Computed values

ordered Mg0.2Hg0.8Te (space group I-4m2), temperature: 100 by Boltzmann equation in r2SCAN (remark: without scattering by electrons) => direction-averaged lattice contribution to the thermal conductivity at 100 K from Boltzmann transport theory at the r2SCAN level 2.80 W m-1 K-1, 100 K lattice thermal conductivity (LTC) in the lowest-κ direction from r2SCAN Boltzmann transport calculations 2.05 W m-1 K-1, lattice thermal conductivity anisotropy ratio κ_max/κ_min at 100 K (BTE, r2SCAN) 1.54